Calculated properties

Formula & System & Theory & Ag partial atomic charge (IAO) [e] & Intrinsic atomic orbital charge on the malonate ligand [e] & Average IAO charge per water ligand [e] & Partial charge on the most positive H atom from intrinsic atomic orbital analysis [e] \\
\hline
aqueous [Ag(C3H2O4)(H2O)2]⁻ & roughly seesaw, singlet, ligand bound by 2 carboxyl O; ligand, in any protonation state: malonate & ωB97M-V/SMD//B3LYP-D4 with no outer waters & 0.75 & -1.79 & 0.02 & 0.432 \\